crystal; symmetry; system; method; remark; result
zinc-blende AlAs; -; Ar_i migration, q=0; RPA+ on r²SCAN's orbitals; -; energy barrier for migration in three dimensions 1.22 eV
GaP; F-43m; N migration by the vacancy mechanism, zinc-blende, on P's site, paired with a vacancy of P, charge +1; DFT-r2SCAN; At the lowest form or the saddle a carrier is only weakly bound, and spreads over much of the supercell; "3D migration energy barrier Em 2.79 eV; max. ETS over solute jumps 2.74 eV"
monoclinic ZrO2; -; Ni_i migration, q=+2; DFT-HSE06; "At the highest saddle the closed shell isn't the lowest electronic state; If the spin changes on the way, to 2 unpaired electrons, the barrier in r2SCAN could be as low as 3.06 eV; If the spin changes on the way, to 2 unpaired electrons, the barrier in HSE06 could be as low as 2.79 eV; this method missed its lab check"; Em in the (1 0 0) plane 3.66 eV
rutile TiO2; P42/mnm; Mo_i migration, q=+6; DFT-HSE06; r2SCAN's barrier changed by +0.97 eV from the smaller supercell to the larger, so it may not be converged in the cell's size; E_mig along [1 -1 0] 1.22 eV
InGaAs2; P-4m2; Pt migration by the interstitial mechanism, ordered zinc-blende, charge 0; DFT-r2SCAN; -; 3D migration energy barrier Em 0.67 eV
GaAs; -; Ti migration by the interstitial mechanism, zinc-blende, charge +2, unpaired electrons: 2; DFT-HSE06; -; energy barrier for migration in three dimensions 1.39 eV
fluorite-type CaF2; Fm-3m; Hf_i migration, q=+2, unpaired electrons: 2; DFT-r2SCAN; -; 3D migration energy barrier Em 2.79 eV
rutile SnO2; -; diffusion of Sn-site La via Sn vacancies, q=-5; RPA+ on r²SCAN's orbitals; "The guest and the vacancy have formal charges of one sign, so they may repel, and be kept together only by the definition; this method missed its lab check"; migration energy Em parallel to [0 0 1] 3.61 eV
bulk 2H-MoS2; P63/mmc; diffusion of S-site N via S vacancies, q=+1; DFT-HSE06; In r2SCAN, at the highest saddle, a mostly empty level lies below the host's valence edge, so the defect may not quite hold this charge there; "Em in the (0 0 1) plane 3.48 eV; max. ETS over solute jumps 3.48 eV"
zinc-blende BN; -; In_i migration, q=+1; RPA+ on HSE06's orbitals; this method missed its lab check; energy barrier for migration in three dimensions 6.62 eV
GaSb; -; Mg migration by the interstitial mechanism, zinc-blende, charge +2; RPA+ on HSE06's orbitals; -; energy barrier for migration in three dimensions 0.63 eV
HfO2; Pca21; As migration by the interstitial mechanism, polar orthorhombic, charge -1; DFT-HSE06; -; E_mig along [1 0 0] 0.61 eV
AlN; -; Ge migration by the interstitial mechanism, wurtzite, charge 0; CCSD(T) embedded in RPA+; "r2SCAN's value in the smaller cell, where this and the later corrections are taken, differs from the larger cell's by 0.27 eV; this method missed its lab check"; Em in the (0 0 1) plane 1.08 eV
θ-Al2O3; -; O vacancy (V_O) diffusion, q=+2; RPA+ on r²SCAN's orbitals; not checked against measurements; Em (shortest jump, 2.54 Å) 1.93 eV
zinc-blende ZnSe; F-43m; Ge_i migration, q=+2; DFT-HSE06; -; 3D migration energy barrier Em 0.87 eV
orthorhombic SnTe; Pnma; Sn_i migration, ion charge: 2, path: the easiest; HSE06 on a learned potential's paths; -; migration barrier 0.12 eV